Relaxed structures from a DFT study of an O vacancy near the interface of Al2O3 on Ga-terminated GaAs(001)

They can include metastable forms and reference structures, such as a clean host or a free molecule. Learned potentials proposed many of the starting structures, and made any amorphous part.

A periodic cell (Al56As48Ga56H2O94, charge +2), relaxed in r2SCAN:
256
Lattice="11.3358 0 0 0 11.3358 0 -0.0466 0.1965 31.2178" pbc="T T T"
Ga 8.691 8.727 0.174
Ga 2.579 8.829 0.23
Ga 8.161 2.792 0.304
Ga 5.709 5.526 0.342
Ga 0.127 11.302 0.282
Ga 5.285 0.535 0.541
Ga 2.988 3.163 0.794
As 9.821 4.365 1.354
As 7.028 7.321 1.436
As 1.268 7.184 1.488
As 1.364 1.581 1.704
As 4.075 10.119 1.685
As 9.905 10.12 1.734
As 6.97 1.517 1.924
As 4.386 4.525 2.085
Ga 8.439 5.82 2.888
Ga 11.21 3.035 2.977
Ga 11.287 8.588 3.05
Ga 5.589 8.67 2.984
Ga 2.677 5.917 3.109
Ga 8.453 0.084 3.212
Ga 2.735 0.182 3.172
Ga 5.707 3.002 3.399
As 9.825 7.189 4.434
As 9.848 1.624 4.494
As 1.295 4.404 4.468
As 4.153 7.318 4.48
As 6.978 10.006 4.526
As 1.313 10.055 4.508
As 4.161 1.558 4.609
As 7.143 4.511 4.572
Ga 11.244 0.159 5.905
Ga 2.708 3.001 5.945
Ga 11.231 5.811 5.906
Ga 5.574 5.867 5.899
Ga 8.415 8.587 5.909
Ga 2.752 8.698 5.943
Ga 5.59 0.123 5.972
Ga 8.473 3.018 5.97
As 7.013 1.584 7.34
As 4.159 4.427 7.317
As 1.319 7.246 7.32
As 9.823 10.055 7.306
As 1.31 1.556 7.361
As 9.859 4.412 7.392
As 6.982 7.23 7.37
As 4.158 10.075 7.389
Ga 8.419 0.135 8.733
Ga 5.562 2.992 8.746
Ga 2.737 5.834 8.737
Ga 2.735 0.153 8.792
Ga 11.236 2.963 8.788
Ga 8.393 5.797 8.781
Ga 5.566 8.648 8.786
Ga 11.237 8.655 8.754
As 1.32 4.407 10.149
As 9.812 1.528 10.195
As 4.156 1.582 10.191
As 6.972 4.381 10.208
As 4.138 7.232 10.196
As 9.801 7.239 10.177
As 1.324 10.049 10.211
As 6.994 10.082 10.162
Ga 11.244 0.133 11.621
Ga 5.591 0.151 11.583
Ga 8.359 2.909 11.609
Ga 2.709 3.005 11.572
Ga 5.556 5.825 11.607
Ga 11.228 5.804 11.557
Ga 8.364 8.646 11.585
Ga 2.728 8.624 11.651
As 9.807 4.356 12.948
As 1.324 1.591 13.018
As 4.099 4.423 12.999
As 1.282 7.166 13.044
As 6.931 7.276 13.048
As 9.805 10.019 13.007
As 4.212 10.065 13.017
As 6.944 1.523 13.103
Ga 8.371 5.764 14.3
Ga 2.825 0.196 14.361
Ga 5.431 2.987 14.418
Ga 11.221 3.017 14.419
Ga 11.171 8.574 14.426
Ga 2.715 5.785 14.492
Ga 8.402 11.373 14.456
Ga 5.528 8.673 14.567
As 1.375 10.066 15.632
As 6.837 4.499 15.706
As 9.796 1.549 15.808
As 9.809 7.003 15.832
As 1.337 4.299 15.943
As 4.097 1.587 15.958
As 3.964 7.324 15.974
As 7.116 9.959 16.04
Ga 8.139 2.923 16.918
Ga 0.117 0.228 16.99
Ga 5.816 0.34 17.162
Ga 5.536 5.964 17.204
Ga 0.143 5.906 17.348
Ga 8.239 8.052 17.333
Ga 2.385 8.714 17.426
Ga 2.38 2.639 17.501
O 6.937 1.734 17.91
O 0.857 7.647 17.87
O 6.711 7.231 18.01
O 1.288 1.189 18.174
O 11.227 10.369 18.444
O 8.723 3.611 18.514
H 4.966 5.136 18.459
O 4.832 11.051 18.646
Al 11.113 8.668 18.821
O 2.882 3.725 18.914
O 9.461 8.008 18.853
O -0.011 4.995 18.963
O 4.311 7.882 19.09
O 2.427 9.896 19.057
Al 7.58 2.309 19.513
Al 1.181 11.233 19.515
Al 10.122 3.728 19.684
Al 6.069 7.567 19.701
Al 4.129 9.605 19.698
Al 5.29 0.648 20.034
Al 4.343 3.742 20.039
O 6.397 3.706 20.055
Al 1.491 4.652 20.154
O 6.974 0.629 20.325
O 9.169 2.171 20.325
O 1.942 6.533 20.27
O 6.175 9.272 20.25
O 0.399 3.078 20.394
O 7.569 6.749 20.375
O 4.408 2.059 20.63
Al 3.563 7.081 20.602
Al 9.051 7.615 20.58
O 0.043 8.518 20.593
Al 7.449 5.024 20.753
O 10.913 11.205 20.808
O 9.228 4.748 20.896
O 1.9 0.787 21.018
O 5.181 6.42 20.977
O 3.149 4.46 21.171
O 8.809 9.257 21.181
Al 7.338 10.308 21.238
O 4.361 10.985 21.183
O 3.624 8.684 21.308
Al 9.707 0.992 21.415
Al 0.671 6.995 21.464
Al 10.49 9.713 21.629
Al 0.908 2.098 21.723
Al 3.424 1.146 21.821
O 0.515 5.193 21.774
O 10.014 7.016 22.032
O 8.47 11.475 22.28
O 6.936 5.051 22.429
Al 10.132 5.164 22.427
Al 4.631 9.632 22.37
O 10.77 1.708 22.673
O 2.174 2.734 22.842
Al 5.362 6.009 22.759
O 6.362 9.775 22.801
O 3.432 6.451 22.949
Al 2.936 4.604 22.959
O 1.033 7.685 23.072
O 6.693 2.014 23.314
O 4.025 0.685 23.443
O 9.119 3.77 23.356
O 4.694 4.376 23.375
O 10.772 9.707 23.365
Al 7.339 3.697 23.46
Al 2.632 7.772 23.829
O 3.606 9.36 23.79
Al 7.781 0.349 23.884
Al 10.669 7.568 23.894
O 5.956 7.17 24.023
Al 9.949 2.41 24.072
O 10.685 5.777 24.062
Al 7.069 8.694 24.204
O 1.505 0.72 24.327
Al 5.347 1.462 24.31
Al 0.342 10.713 24.535
O 8.187 10.1 24.557
Al 2.992 10.882 24.609
Al 1.641 2.623 24.66
O 2.313 4.392 24.719
O 8.797 7.756 24.681
O 8.829 1.383 24.918
O 11.253 3.111 24.98
Al 5.019 4.248 25.082
O 6.779 4.184 25.054
O 1.68 9.808 25.232
O 6.469 0.445 25.254
O 4.587 2.592 25.44
Al 10.857 4.806 25.471
O 2.315 7.218 25.549
Al 9.462 9.343 25.512
O 11.013 8.178 25.608
O 6.03 8.956 25.683
O 10.508 10.8 25.835
O 4.435 5.597 25.979
Al 5.614 7.182 25.959
O 4.033 11.406 25.969
Al 2.398 5.514 26.213
O 9.328 5.099 26.345
Al 1.301 8.481 26.316
O 2.059 2.303 26.433
Al 7.817 1.14 26.502
Al 8.797 7.068 26.504
Al 5.683 10.483 26.479
Al 7.525 4.547 26.643
O 7.151 6.421 26.558
Al 3.701 1.687 26.655
O 0.623 5.258 26.746
O 7.908 2.795 27.04
O 8.787 8.879 27.084
O 4.685 7.373 27.543
Al 10.515 11.083 27.568
O 6.705 0.178 27.661
Al 0.826 2.28 27.772
O 6.052 4.459 27.8
O 2.1 9.021 27.826
O 9.086 0.72 27.85
O 4.818 9.919 27.947
O 0.686 0.541 28.012
O 10.652 3.172 27.991
O 2.931 5.234 28.007
O 9.774 6.882 28.014
Al 10.337 5.176 28.125
Al 4.693 5.67 28.075
O 4.363 1.726 28.251
Al 3.778 8.585 28.42
Al 8.993 2.673 28.461
O 10.988 9.66 28.46
O 8.61 4.497 28.831
Al 9.6 8.548 28.754
Al 1.408 10.359 28.928
Al 4.824 11.377 28.862
O 1.839 2.869 29.084
Al 6.897 4.768 29.328
O 3.002 11.348 29.331
Al 7.693 11.478 29.282
Al 1.841 4.695 29.355
O 0.189 5.398 29.517
Al 3.122 1.772 29.567
O 5.53 5.917 29.701
O 8.428 9.855 29.712
O 8.259 1.879 29.911
O 3.499 8.366 30.086
O 6.028 11.484 30.141
H 10.738 0.91 30.313
O 9.814 7.757 30.463
O 1.158 10.143 30.699
O 2.591 4.715 30.868
O 4.004 2.039 31.041
O 6.851 4.247 30.986
Ga 10.913 6.317 31.104

A periodic cell (Al56As48Ga56H2O94), relaxed in r2SCAN:
256
Lattice="11.3358 0 0 0 11.3358 0 -0.0466 0.1965 31.2178" pbc="T T T"
O 1.778 4.127 0.219
Ga 8.671 8.696 0.162
Ga 2.587 8.797 0.213
Ga 8.159 2.743 0.258
Ga 5.787 5.504 0.317
Ga 0.134 11.238 0.308
Ga 5.269 0.473 0.497
Ga 2.868 2.92 0.972
As 9.814 4.29 1.378
As 1.265 7.146 1.469
As 7.062 7.264 1.475
As 4.1 10.048 1.693
As 9.897 10.056 1.741
As 1.338 1.342 1.893
As 6.968 1.46 1.878
As 4.374 4.445 1.962
Ga 8.459 5.739 2.912
Ga 11.219 2.962 2.99
Ga 2.695 5.843 3.041
Ga 11.303 8.531 3.048
Ga 5.608 8.604 2.999
Ga 8.452 0.042 3.199
Ga 5.705 2.966 3.335
Ga 2.781 11.35 3.281
As 1.329 4.346 4.449
As 9.852 7.123 4.44
As 9.849 1.561 4.508
As 4.165 7.228 4.464
As 7 9.954 4.529
As 4.203 1.504 4.607
As 7.139 4.435 4.569
As 1.326 9.927 4.578
Ga 11.264 0.098 5.914
Ga 2.74 2.945 5.938
Ga 11.271 5.748 5.904
Ga 5.595 5.804 5.898
Ga 8.447 8.533 5.91
Ga 5.626 0.076 5.982
Ga 8.48 2.954 5.977
Ga 2.787 8.581 5.976
As 4.193 4.366 7.322
As 9.854 9.996 7.317
As 1.342 1.5 7.355
As 7.044 1.524 7.362
As 9.887 4.353 7.382
As 1.352 7.158 7.353
As 7.012 7.171 7.363
As 4.193 10.006 7.384
Ga 2.769 0.088 8.787
Ga 8.463 0.084 8.752
Ga 5.598 2.939 8.762
Ga 11.273 2.914 8.787
Ga 8.433 5.747 8.781
Ga 2.789 5.767 8.763
Ga 5.614 8.598 8.794
Ga 11.28 8.604 8.766
As 4.198 1.507 10.182
As 9.859 1.483 10.205
As 1.373 4.339 10.151
As 7.016 4.335 10.212
As 4.18 7.195 10.205
As 9.844 7.19 10.174
As 1.36 10.005 10.224
As 7.051 10.025 10.172
Ga 11.3 5.772 11.544
Ga 5.64 0.091 11.591
Ga 2.756 2.92 11.57
Ga 8.409 2.868 11.627
Ga 5.61 5.793 11.616
Ga 8.44 8.61 11.609
Ga 11.289 0.099 11.652
Ga 2.777 8.596 11.679
As 9.901 4.319 12.918
As 4.15 4.35 12.951
As 1.329 7.131 13.05
As 6.988 7.259 13.042
As 4.259 10.042 13.043
As 1.381 1.54 13.051
As 6.995 1.461 13.1
As 9.878 9.982 13.052
Ga 8.492 5.766 14.236
Ga 2.889 0.172 14.437
Ga 5.492 2.953 14.401
Ga 11.279 2.989 14.442
Ga 2.779 5.705 14.446
Ga 11.31 8.596 14.499
Ga 8.434 11.319 14.5
Ga 5.548 8.613 14.599
As 6.999 4.449 15.569
As 9.872 1.498 15.803
As 9.834 7.052 15.82
As 1.586 9.977 15.779
As 4.006 7.189 15.897
As 4.12 1.66 15.992
As 1.359 4.321 15.963
As 7.086 9.96 16.091
Ga 8.223 2.904 16.891
Ga 0.227 0.2 16.975
Ga 5.623 5.813 17.044
Ga 5.814 0.41 17.223
Ga 0.159 5.987 17.32
Ga 8.207 8.02 17.348
Ga 2.377 2.737 17.622
Ga 2.651 8.585 17.683
O 6.99 1.797 17.887
O 0.908 7.684 17.908
H 5.033 4.729 18.019
O 6.668 7.152 17.953
O 1.289 1.246 18.194
O 11.168 10.413 18.425
O 8.699 3.713 18.455
O 4.321 8.411 18.632
O 4.785 11.242 18.685
Al 11.105 8.707 18.811
O 11.245 5.106 18.929
O 9.429 8.005 18.863
O 2.815 3.901 19.03
O 2.318 9.988 19.227
Al 7.541 2.453 19.505
Al 5.814 7.626 19.538
Al 1.119 11.3 19.561
Al 10.015 3.898 19.685
Al 4.023 9.754 19.788
Al 5.21 0.796 20.105
O 6.385 3.79 20.1
Al 4.399 4.061 20.095
Al 1.377 4.768 20.12
O 4.93 6.054 20.19
O 6.922 0.771 20.316
O 9.133 2.325 20.313
O 0.339 3.185 20.35
O 1.911 6.594 20.303
O 7.332 6.931 20.415
O 6.078 9.325 20.427
Al 8.878 7.693 20.586
O -0.011 8.601 20.587
O 4.354 2.238 20.694
Al 7.193 5.228 20.843
O 10.903 11.29 20.768
O 9.023 4.931 20.872
O 1.856 0.902 21.007
Al 3.501 6.673 21.076
O 8.743 9.38 21.104
O 3.86 8.431 21.158
Al 7.338 10.515 21.192
O 4.28 11.021 21.18
Al 9.751 1.141 21.349
O 3.137 4.675 21.32
Al 0.592 7.083 21.409
O 0.305 5.305 21.648
Al 10.409 9.809 21.585
Al 0.91 2.236 21.674
Al 3.392 1.19 21.821
O 9.881 7.148 22.059
O 8.577 0.258 22.22
Al 5.036 9.277 22.242
Al 9.985 5.274 22.393
O 10.778 1.86 22.621
O 6.718 5.218 22.564
O 2.177 2.761 22.832
O 6.478 10.349 22.833
O 3.553 6.566 22.97
O 1.05 7.687 23.022
O 6.055 7.886 23.029
Al 2.988 4.529 23.076
O 6.658 2.118 23.277
O 9.014 3.856 23.321
O 10.756 9.7 23.316
O 3.981 0.843 23.46
Al 7.224 3.801 23.509
Al 5.412 6.232 23.535
O 3.729 9.408 23.589
Al 7.673 0.329 23.749
O 4.614 4.443 23.751
Al 10.646 7.619 23.827
Al 2.638 7.94 23.805
Al 9.838 2.456 24.003
O 10.636 5.823 24.026
Al 7.15 8.855 24.093
O 1.492 0.689 24.284
Al 5.345 1.562 24.283
Al 3.079 10.882 24.447
Al 0.378 10.671 24.467
Al 1.532 2.573 24.614
O 1.991 4.452 24.574
O 8.266 10.178 24.558
O 8.778 7.801 24.686
O 8.762 1.383 24.835
O 11.151 3.075 24.973
O 1.762 9.678 24.995
O 6.432 0.46 25.211
O 6.806 4.225 25.165
Al 10.872 4.802 25.396
O 4.69 2.571 25.546
Al 5.029 4.325 25.484
O 2.32 7.188 25.48
Al 9.49 9.374 25.512
O 11.023 8.182 25.567
O 6.106 8.932 25.6
O 10.614 10.777 25.828
O 3.983 11.347 25.936
Al 2.232 5.472 26.026
Al 5.757 7.199 26.099
Al 1.328 8.47 26.232
O 9.388 5.116 26.326
Al 7.794 1.126 26.414
O 2.032 2.298 26.378
Al 5.663 10.477 26.385
Al 8.896 7.096 26.498
Al 3.682 1.658 26.611
O 3.782 4.904 26.593
Al 7.616 4.561 26.722
O 0.614 5.235 26.748
O 7.277 6.463 26.743
O 7.912 2.762 27.024
O 8.855 8.91 27.094
O 4.612 7.224 27.491
Al 10.547 11.086 27.556
O 6.696 11.47 27.612
O 2.094 9.019 27.746
O 9.086 0.685 27.804
Al 0.859 2.297 27.775
O 6.015 4.488 27.775
O 4.833 9.827 27.863
O 0.711 0.549 28.024
O 10.667 3.156 27.995
O 9.891 6.906 27.99
Al 10.388 5.175 28.082
O 4.341 1.649 28.221
Al 4.506 5.565 28.232
Al 9.006 2.635 28.415
Al 3.76 8.507 28.355
O 11.007 9.685 28.499
O 8.587 4.503 28.71
Al 9.642 8.544 28.758
Al 4.819 11.29 28.794
Al 1.426 10.335 28.918
O 2.982 5.418 29.009
O 1.864 2.841 29.117
Al 7.689 11.446 29.218
Al 6.913 4.825 29.272
O 3.016 11.279 29.317
Al 3.13 1.711 29.542
O 0.08 5.343 29.572
O 5.65 6.01 29.71
O 8.427 9.837 29.712
Al 1.709 4.593 29.758
O 8.278 1.845 29.873
O 3.519 8.448 30.04
O 6.011 11.443 30.092
H 10.777 0.933 30.384
O 9.788 7.725 30.466
O 1.169 10.113 30.7
O 6.891 4.218 30.916
O 3.948 1.978 31.055
Ga 10.857 6.259 31.134

A periodic cell (Al56As48Ga56H2O94, charge +2), relaxed in r2SCAN:
256
Lattice="11.3358 0 0 0 11.3358 0 -0.0466 0.1965 31.2178" pbc="T T T"
Ga 8.667 8.709 0.179
Ga 2.553 8.845 0.249
Ga 8.188 2.76 0.307
Ga 0.111 11.301 0.291
Ga 5.71 5.461 0.359
Ga 5.292 0.492 0.5
Ga 2.98 3.067 0.846
As 9.832 4.328 1.378
As 7.023 7.275 1.434
As 1.269 7.165 1.487
As 1.363 1.511 1.75
As 4.091 10.092 1.684
As 9.907 10.085 1.732
As 6.978 1.467 1.897
As 4.399 4.454 2.095
Ga 8.444 5.78 2.904
Ga 11.225 2.998 3.003
Ga 5.598 8.629 2.99
Ga 2.692 5.875 3.097
Ga 11.294 8.556 3.06
Ga 8.458 0.048 3.213
Ga 2.754 0.126 3.202
Ga 5.735 2.947 3.406
As 9.836 7.151 4.439
As 9.856 1.581 4.5
As 1.315 4.372 4.472
As 4.166 7.271 4.477
As 1.329 10.003 4.525
As 6.991 9.966 4.526
As 4.183 1.514 4.619
As 7.159 4.463 4.582
Ga 11.259 0.119 5.915
Ga 5.59 5.824 5.905
Ga 11.248 5.774 5.915
Ga 8.431 8.551 5.917
Ga 5.609 0.078 5.986
Ga 2.729 2.963 5.954
Ga 8.492 2.974 5.986
Ga 2.772 8.642 5.956
As 7.033 1.538 7.349
As 4.18 4.386 7.323
As 1.34 7.197 7.332
As 9.843 10.015 7.312
As 1.33 1.515 7.363
As 9.883 4.37 7.397
As 7.001 7.188 7.371
As 4.181 10.022 7.395
Ga 8.443 0.094 8.747
Ga 2.754 0.102 8.793
Ga 5.584 2.949 8.754
Ga 11.26 2.922 8.799
Ga 2.761 5.788 8.754
Ga 8.416 5.758 8.786
Ga 5.596 8.605 8.803
Ga 11.262 8.617 8.762
As 4.181 1.524 10.183
As 9.837 1.487 10.206
As 6.998 4.339 10.208
As 1.35 4.356 10.16
As 4.161 7.194 10.205
As 9.829 7.199 10.176
As 1.344 10.01 10.22
As 7.033 10.036 10.179
Ga 5.616 0.105 11.589
Ga 11.266 0.093 11.641
Ga 2.732 2.928 11.572
Ga 8.383 2.872 11.62
Ga 5.585 5.784 11.61
Ga 11.26 5.771 11.557
Ga 8.419 8.608 11.608
Ga 2.754 8.588 11.667
As 9.847 4.32 12.941
As 1.351 1.535 13.044
As 4.131 4.348 12.967
As 6.97 7.238 13.04
As 4.233 10.036 13.027
As 9.86 9.976 13.049
As 6.967 1.48 13.106
As 1.305 7.129 13.05
Ga 8.426 5.739 14.287
Ga 2.839 0.135 14.414
Ga 5.454 2.947 14.425
Ga 11.243 2.978 14.428
Ga 2.738 5.693 14.44
Ga 11.277 8.576 14.496
Ga 8.422 11.336 14.466
Ga 5.553 8.624 14.556
As 6.908 4.449 15.674
As 9.839 1.495 15.807
As 9.82 7.013 15.833
As 1.55 9.95 15.784
As 1.342 4.288 15.949
As 4.014 7.188 15.87
As 4.09 1.591 15.982
As 7.101 9.945 16.043
Ga 8.167 2.864 16.907
Ga 0.177 0.166 16.97
Ga 5.596 5.904 17.142
Ga 5.777 0.313 17.182
Ga 0.145 5.926 17.329
Ga 8.228 8.053 17.334
Ga 2.35 2.646 17.543
Ga 2.66 8.451 17.606
O 6.937 1.71 17.905
O 0.918 7.624 17.902
O 6.648 7.28 17.988
O 1.239 1.217 18.196
H 4.983 5.098 18.379
O 11.121 10.399 18.437
O 8.665 3.642 18.5
O 4.794 11.025 18.666
O 9.469 8.014 18.838
Al 11.153 8.69 18.802
O 11.284 4.995 18.933
O 4.206 8.167 18.852
O 2.833 3.74 18.986
O 2.241 9.962 19.225
Al 7.542 2.323 19.497
Al 1.069 11.284 19.556
Al 10.077 3.749 19.655
Al 5.92 7.613 19.65
Al 3.878 9.652 19.813
Al 5.256 0.603 20.046
Al 4.314 3.742 20.083
O 6.353 3.706 20.073
Al 1.414 4.678 20.132
O 6.947 0.627 20.321
O 9.148 2.187 20.281
O 1.851 6.541 20.272
O 7.49 6.774 20.313
O 0.36 3.104 20.388
Al 8.973 7.644 20.541
O 4.381 2.035 20.645
O -0.017 8.538 20.593
O 6.098 9.184 20.573
Al 7.413 5.054 20.697
O 5.081 6.366 20.814
O 10.909 11.223 20.806
O 9.178 4.764 20.874
Al 3.384 6.849 21.019
O 1.85 0.854 21.058
O 3.164 4.569 21.227
O 8.761 9.287 21.168
O 4.324 10.908 21.186
O 3.623 8.566 21.295
Al 7.355 10.407 21.258
Al 9.75 1.06 21.386
Al 0.565 7.019 21.449
Al 10.437 9.741 21.609
Al 0.923 2.198 21.747
Al 3.424 1.016 21.77
O 0.433 5.214 21.753
O 9.939 7.039 22.018
O 8.55 0.196 22.254
Al 4.949 9.276 22.301
O 6.929 5.137 22.406
Al 10.071 5.185 22.411
Al 5.422 6.125 22.631
O 10.774 1.776 22.66
O 2.107 2.861 22.893
O 3.343 6.544 22.882
O 6.46 10.245 22.897
Al 2.901 4.641 23.036
O 0.986 7.703 23.057
O 5.944 7.762 23.163
O 6.66 2.16 23.265
O 3.957 0.798 23.434
O 9.089 3.816 23.358
O 10.709 9.686 23.359
Al 7.317 3.808 23.486
O 4.688 4.615 23.487
O 3.703 9.389 23.711
Al 7.684 0.298 23.785
Al 10.616 7.604 23.839
Al 2.581 7.906 23.853
Al 9.89 2.418 24.046
O 10.645 5.814 24.048
Al 7.115 8.798 24.103
Al 5.323 1.564 24.202
O 1.481 0.71 24.331
Al 0.326 10.706 24.486
Al 3.011 10.88 24.494
O 8.743 7.784 24.649
O 8.206 10.159 24.621
Al 1.584 2.656 24.656
O 2.152 4.472 24.723
O 8.769 1.362 24.844
O 11.188 3.086 25
O 1.674 9.695 25.049
O 6.806 4.377 25.092
O 6.404 0.52 25.187
Al 5.041 4.341 25.184
O 4.606 2.641 25.396
Al 10.903 4.807 25.42
Al 9.434 9.358 25.543
O 2.276 7.21 25.556
O 10.921 8.13 25.641
O 6.108 9.017 25.651
O 10.551 10.761 25.85
O 3.965 11.405 25.945
O 4.177 5.344 26.241
O 9.373 5.137 26.309
Al 2.356 5.51 26.28
Al 1.262 8.474 26.278
Al 5.616 10.608 26.338
Al 7.806 1.15 26.419
O 2.054 2.343 26.417
Al 9.027 7.029 26.455
Al 3.7 1.729 26.59
Al 7.591 4.578 26.717
O 0.587 5.229 26.783
O 7.327 6.521 26.779
Al 6.238 7.839 26.916
O 7.934 2.796 26.976
O 8.696 8.823 27.104
O 6.665 0.198 27.595
Al 10.53 11.116 27.569
O 4.789 7.364 27.715
O 9.058 0.695 27.806
Al 0.846 2.311 27.778
O 6.065 4.467 27.775
O 2.09 9.062 27.759
O 4.892 9.851 27.855
O 0.697 0.566 28.018
O 10.655 3.165 28.005
Al 4.608 5.589 28.048
O 9.932 6.908 28.002
Al 10.42 5.175 28.102
O 4.378 1.728 28.188
O 2.809 5.396 28.202
Al 8.986 2.681 28.423
Al 3.724 8.604 28.416
O 10.977 9.677 28.447
O 8.568 4.516 28.723
Al 9.627 8.534 28.779
Al 4.882 11.367 28.761
Al 1.423 10.38 28.912
O 1.879 2.872 29.088
O 3.056 11.315 29.242
Al 7.707 11.481 29.239
Al 6.869 4.739 29.324
Al 3.156 1.745 29.522
Al 1.807 4.693 29.483
O 0.142 5.348 29.577
O 5.461 5.811 29.721
O 8.413 9.838 29.689
O 8.259 1.88 29.868
O 3.453 8.428 30.071
O 6.038 11.465 30.082
H 10.717 0.923 30.331
O 9.79 7.737 30.467
O 1.171 10.184 30.678
O 4.007 2.002 31.013
O 6.902 4.229 30.981
O 2.437 4.66 31.041
Ga 10.887 6.291 31.142
